formula	system	method	remark	result
GaEt3 adsorbed on dried amorphous SiO2, with strained, exposed Si and 1.4 free OH per nm²	coverage 0.69 per nm², intact	r2SCAN+rVV10	one small patch, and a learned potential made the glass; the surface is metastable, as it has a lower form; at best metastable, as a reacted form is lower in r2SCAN+rVV10	shortest Ga(adsorbate)-O(surface) bond length 2.49 Å; largest adsorption-induced change in Ga-C bond length 0.018 Å
GaEt3 adsorbed on hydroxylated hexagonal La2O3(0001), with 10.0 OH per nm²	coverage 0.83 × 10¹⁴ cm⁻², molecular state	r2SCAN+rVV10	one of several forms of this termination; the surface is metastable, as it has a lower form	shortest Ga(adsorbate)-O(surface) bond length 2.00 Å; largest adsorption-induced change in Ga-C bond length 0.047 Å
GaMe3 adsorbed on hydroxylated wurtzite ZnO(0001), with 5.6 bridging OH per nm²	coverage 0.92 × 10¹⁴ cm⁻², molecular state	r2SCAN+rVV10	the slab has an unscreened polarization field; at best metastable, as a reacted form is lower in r2SCAN+rVV10; a bond of the surface opens	shortest Ga(adsorbate)-O(surface) bond length 1.95 Å; largest adsorption-induced change in Ga-C bond length 0.065 Å; largest adsorption-induced change in C-H bond length 0.013 Å
GaMe3 adsorbed on hydroxylated monoclinic HfO2(-111), with 2.3 terminal OH and 2.3 bridging OH per nm²	coverage 0.76 × 10¹⁴ cm⁻², molecular state	r2SCAN+rVV10	-	shortest Ga(adsorbate)-O(surface) bond length 2.07 Å; largest adsorption-induced change in Ga-C bond length 0.043 Å; largest adsorption-induced change in C-H bond length 0.014 Å